compound  space group  case  theory  remark  result
Co5Hf4Y(101)  P4/mmm  9.2 Å thick  HSE12s  -  calculated bandgap energy 0.00 eV
InPt4(100)  I4/m  12.5 Å thick  PET-OMAD-S (machine-learned potential)  -  surface energy per unit area 1.65 J/m^2
Fe4ScP2  P4_2/mnm  Ru dopant on a Fe site (Ru_Fe), 1/16 substitution  HSE06  -  near-Fermi-level density of states (DOS, window half-width ≈ 0.4 eV) 0.279 states/eV per atom; degree of spin polarisation around EF -36.75 %; net magnetic moment of the simulation cell (spin only) 41.52 μ_B; largest local magnetic moment (spin contribution) 3.058 μ_B
Zn3SSeTe  Imm2  -  PBEsol  -  unit-cell parameter a 4.032 Å; length of lattice vector b 4.033 Å; unit-cell parameter c 16.96 Å
Ca5Si2Bi  Fmmm  neutral Ca-on-Bi antisite defect (Ca_Bi), 32-atom cell, chemical potentials of the pure elements  PET-OMAD-S (machine-learned potential)  -  E_form 4.04 eV
AgCsSe4(100)  P2_12_12_1  8.6 Å thick  MVS  -  CBM depth below vacuum 3.94 eV
In2Ti4C  I4_1/amd  -  HSE06  doubtful: it includes the strain energy of another functional's geometry  ΔEf -0.50 eV/atom
Al2Zn13  R-3m  neutral H in an interstitial position (H_i), cell size N_atoms = 30  r2SCAN+D4  -  near-Fermi-level density of states (DOS, window half-width ≈ 0.4 eV) 0.245 states/eV per atom
Nb3N2  R-3c  -  PET-MAD-S 1.6 (machine-learned potential)  -  Hill shear modulus 110.5 GPa; Hill-averaged Young's modulus 285.1 GPa; C11 353.3 GPa; C12 136.6 GPa; C13 180.6 GPa; C33 334.7 GPa
TlSr(110)  Pm-3m  17.0 Å thick  r2SCAN+D3(BJ)  -  work function 2.91 eV
CaTi2O4  Cmcm  P substituting for O (next to 2 Ca and 3 Ti), 1 in 24  HSE06  -  near-Fermi-level density of states (DOS, window half-width ≈ 0.4 eV) 0.098 states/eV per atom
Ti2ZrHf6  P6/mmm  -  MACE-MPA-0 (machine-learned potential)  -  lowest optical phonon frequency at Γ (imaginary shown as negative) 58.48 1/cm
Hf2SnSe6  P-31m  sheet, 4 layers  HSE12  -  CBM depth below vacuum 5.53 eV
MnAuCs2Br6(100)  I4/mmm  3.9 Å thick  HSE06  -  surface energy per unit area 0.09 J/m^2
Al2Ga2P3As  P3m1  -  TASK  -  calculated lowest direct band-gap energy E_dir 2.385 eV
MnAsSe4  -  neutral Mn vacancy (V_Mn) in a sheet, 36-atom cell, chemical potentials of the pure elements  HSE06  doubtful: it includes the strain energy of another functional's geometry  E_form 4.75 eV
L12 CuAu3  -  Sn dopant on an Au site (Sn_Au), 1/24 substitution  PBEsol  -  near-Fermi-level density of states (DOS, window half-width ≈ 0.4 eV) 0.308 states/eV per atom
Pt2SnTiS8  P2/m  Nb dopant on a Pt site (Nb_Pt) (site 1 of 2), 1/4 substitution  HSE06  -  calculated largest Eg near the Fermi energy 0.470 eV; calculated occupied-unoccupied gap 0.000 eV
AlScY2O6  R-3  -  evGW0@r2SCAN  -  calculated largest Eg near the Fermi energy 6.846 eV; calculated occupied-unoccupied gap 6.846 eV
InPd6Hf  P4/mmm  neutral In-on-Pd antisite defect (In_Pd) (next to 4 In and 8 Pd), cell size N_atoms = 32  r2SCAN+SOC  -  near-Fermi-level density of states (DOS, window half-width ≈ 0.4 eV) 0.186 states/eV per atom
La2Se3S  Imm2  -  N12  -  V/N 28.0 Å³/atom
PdTi4S8  C2/m  Br dopant on a S site (Br_S) (site 1 of 3), 1/16 substitution  r2SCAN  -  unit-cell parameter a 11.95 Å; length of lattice vector b 6.868 Å; unit-cell parameter c 8.614 Å; average distance from the dopant site to its 4 nearest neighbors 2.731 Å; volume change per atom 2.066 %
CuAg5Al9  C2  -  r2SCAN  -  near-Fermi-level density of states (DOS, window half-width ≈ 0.4 eV) 0.311 states/eV per atom; E_mix (ref. Ag2Al3 and Cu2Al3, both Immm) 11.94 meV per atom
PdPbCs2Cl6  Fm-3m  neutral Pb-on-Pd antisite defect (Pb_Pd), 40-atom cell, chemical potentials of the pure elements  SevenNet-0 (machine-learned potential)  -  E_form -2.23 eV